Task: estimate the PBE result for yttrium niobate in P21/c (remark: doubtful: the differences between the cells may be largely numerical noise or rounding).
Answer: electron band mass 0.70 m₀

Q: What does MACE-MPA-0 (machine-learned potential) give for titanium vanadium silicide (Ti3VSi4) in Pmmm (biaxial ε∥ = -1.5%, (010) plane)?
A: The strain energy is 5.045 meV/atom and the mean biaxial stress (tension positive) is -4.085 GPa.

Q: What does PBEsol give for rock-salt magnesium sulfide in Fm-3m (biaxial ε∥ = +0.75%, (111) plane)?
A: The static dielectric constant is 15.
Measurements on unstrained MgS (rock salt, Fm-3m) find a static permittivity of 11.

Q: What does GW (G0W0@PBE) give for tetragonal zirconia (biaxial ε∥ = +1%, (001) plane)?
A: The computed band-gap energy is 5.3 eV.
As measured, unstrained ZrO2 (tetragonal, P42/nmc) has a band gap of 5.8 eV.

Q: What does SevenNet-0 (machine-learned potential) give for the Ru-Al compound RuAl2 in I4/mmm (uniaxially strained by +2% along [100], zero transverse strain)?
A: The strain energy is 3.604 meV/atom and the σ_uniaxial (tensile > 0) is 3.874 GPa.

Q: What does PET-OMat-S (machine-learned potential) give for ordered Hf0.25Zr0.75N in P-6m2?
A: The volume per atom is 12 A^3/atom.

Task: estimate the SevenNet-l3i5 (machine-learned potential) result for BAlNP in R3m (+1% biaxial strain in the (0001) plane).
Answer: strain energy 2.371 meV/atom and mean biaxial stress (tension positive) 3.259 GPa

Task: estimate the PBE result for palladium nickel phosphide (PdNiP) in P-62m.
Answer: electronic density of states near the Fermi level (within about 0.2 eV) 0.662 states/eV per atom

Task: estimate the LAK result for PbMgSSe in P4/mmm (remark: doubtful: it includes the strain energy of another functional's geometry).
Answer: ΔHf -0.9 eV per atom

Task: estimate the PBEsol result for ordered Hf0.75Zr0.25Se2 in P-42m.
Answer: computed band-gap energy 0.3 eV

Q: What does PBE give for rutile germanium dioxide in P42/mnm (biaxial ε∥ = +1.5%, (110) plane)?
A: The strain energy is 7.627 meV/atom and the mean biaxial stress (tension positive) is 8.204 GPa.

Q: What does LDA give for scandium aluminate in R3c (remark: doubtful)?
A: The electron band mass is 2.80 m₀.